Relaxed structures from a DFT study of NH2 adsorbed on Al-terminated NiAl(100)

They can include metastable forms and reference structures, such as a clean host or a free molecule. Learned potentials proposed many of the starting structures, and made any amorphous part.

A slab (Al48H2NNi36), relaxed in rev-vdW-DF2 with the first 48 atoms held:
87
Lattice="10.3862 0 0 -3.9947 9.5872 0 0 0 25" pbc="T T F"
Al 1.997 0.4 6
Al 5.992 1.198 6
Al -0.399 1.997 6
Al 3.595 2.796 6
Al 7.59 3.595 6
Al 1.198 4.394 6
Al 5.193 5.193 6
Al -1.198 5.992 6
Al 2.796 6.791 6
Al 6.791 7.59 6
Al 0.399 8.389 6
Al 4.394 9.188 6
Ni 0 0 7.44
Ni 3.995 0.799 7.44
Ni 7.989 1.598 7.44
Ni 1.598 2.397 7.44
Ni 5.593 3.196 7.44
Ni -0.799 3.995 7.44
Ni 3.196 4.794 7.44
Ni 7.19 5.593 7.44
Ni 0.799 6.392 7.44
Ni 4.794 7.19 7.44
Ni -1.598 7.989 7.44
Ni 2.397 8.788 7.44
Al 1.997 0.4 8.881
Al 5.992 1.198 8.881
Al -0.399 1.997 8.881
Al 3.595 2.796 8.881
Al 7.59 3.595 8.881
Al 1.198 4.394 8.881
Al 5.193 5.193 8.881
Al -1.198 5.992 8.881
Al 2.796 6.791 8.881
Al 6.791 7.59 8.881
Al 0.399 8.389 8.881
Al 4.394 9.188 8.881
Ni 0 0 10.321
Ni 3.995 0.799 10.321
Ni 7.989 1.598 10.321
Ni 1.598 2.397 10.321
Ni 5.593 3.196 10.321
Ni -0.799 3.995 10.321
Ni 3.196 4.794 10.321
Ni 7.19 5.593 10.321
Ni 0.799 6.392 10.321
Ni 4.794 7.19 10.321
Ni -1.598 7.989 10.321
Ni 2.397 8.788 10.321
Al 2.016 0.397 11.775
Al 5.973 1.201 11.775
Al -0.394 2.006 11.762
Al 3.551 2.789 11.775
Al 7.58 3.611 11.775
Al 1.182 4.369 11.789
Al 5.183 5.237 11.775
Al -1.188 5.949 11.775
Al 2.813 6.816 11.789
Al 6.801 7.574 11.775
Al 0.444 8.396 11.775
Al 4.388 9.179 11.762
Ni 10.379 0.005 13.16
Ni 7.996 1.593 13.16
Ni 5.51 3.251 13.156
Ni 3.161 4.817 13.232
Ni 0.834 6.368 13.232
Ni -1.516 7.934 13.156
Ni 3.995 0.799 13.307
Ni 7.191 5.593 13.307
Ni 1.54 2.33 13.352
Ni -0.838 3.916 13.352
Ni 4.833 7.269 13.352
Ni 2.454 8.855 13.352
Al 1.998 0.296 14.62
Al 5.991 1.302 14.62
Al 3.568 2.817 14.613
Al 7.494 3.557 14.62
Al 1.189 4.38 14.636
Al 5.164 5.21 14.613
Al -1.169 5.975 14.613
Al 2.806 6.805 14.636
Al 6.887 7.629 14.62
Al 0.426 8.368 14.613
Al -0.448 1.925 14.684
Al 4.442 9.26 14.683
N 9.187 0.799 16.149
H 9.882 0.336 16.748
H 8.491 1.263 16.747

A slab (Al48H2NNi36), relaxed in rev-vdW-DF2 with the first 48 atoms held:
87
Lattice="10.3862 0 0 -3.9947 9.5872 0 0 0 25" pbc="T T F"
Al 1.997 0.4 6
Al 5.992 1.198 6
Al -0.399 1.997 6
Al 3.595 2.796 6
Al 7.59 3.595 6
Al 1.198 4.394 6
Al 5.193 5.193 6
Al -1.198 5.992 6
Al 2.796 6.791 6
Al 6.791 7.59 6
Al 0.399 8.389 6
Al 4.394 9.188 6
Ni 0 0 7.44
Ni 3.995 0.799 7.44
Ni 7.989 1.598 7.44
Ni 1.598 2.397 7.44
Ni 5.593 3.196 7.44
Ni -0.799 3.995 7.44
Ni 3.196 4.794 7.44
Ni 7.19 5.593 7.44
Ni 0.799 6.392 7.44
Ni 4.794 7.19 7.44
Ni -1.598 7.989 7.44
Ni 2.397 8.788 7.44
Al 1.997 0.4 8.881
Al 5.992 1.198 8.881
Al -0.399 1.997 8.881
Al 3.595 2.796 8.881
Al 7.59 3.595 8.881
Al 1.198 4.394 8.881
Al 5.193 5.193 8.881
Al -1.198 5.992 8.881
Al 2.796 6.791 8.881
Al 6.791 7.59 8.881
Al 0.399 8.389 8.881
Al 4.394 9.188 8.881
Ni 0 0 10.321
Ni 3.995 0.799 10.321
Ni 7.989 1.598 10.321
Ni 1.598 2.397 10.321
Ni 5.593 3.196 10.321
Ni -0.799 3.995 10.321
Ni 3.196 4.794 10.321
Ni 7.19 5.593 10.321
Ni 0.799 6.392 10.321
Ni 4.794 7.19 10.321
Ni -1.598 7.989 10.321
Ni 2.397 8.788 10.321
Al 1.991 0.384 11.772
Al 5.999 1.192 11.762
Al -0.403 1.979 11.775
Al 3.595 2.796 11.751
Al 7.593 3.614 11.775
Al 1.191 4.4 11.763
Al 5.2 5.208 11.772
Al -1.196 5.995 11.786
Al 2.817 6.801 11.78
Al 6.791 7.59 11.781
Al 0.379 8.379 11.78
Al 4.393 9.185 11.786
Ni 3.994 0.812 13.205
Ni 1.608 2.407 13.21
Ni 5.581 3.184 13.21
Ni 3.197 4.781 13.205
Ni 7.964 1.642 13.264
Ni -0.774 3.951 13.266
Ni 7.18 5.648 13.287
Ni 0.839 6.393 13.256
Ni 2.358 8.787 13.255
Ni 6.403 9.533 13.287
Ni 4.856 7.205 13.356
Ni -1.66 7.975 13.355
Al 2.022 0.452 14.599
Al 5.965 1.206 14.618
Al -0.384 1.956 14.613
Al 3.595 2.796 14.618
Al 7.573 3.636 14.613
Al 1.226 4.386 14.617
Al 5.17 5.14 14.599
Al -1.156 5.951 14.597
Al 2.826 6.785 14.624
Al 0.37 8.396 14.624
Al 4.352 9.229 14.597
Al 6.791 7.59 14.82
N 6.801 7.587 16.637
H 6.027 7.282 17.224
H -2.812 7.906 17.217
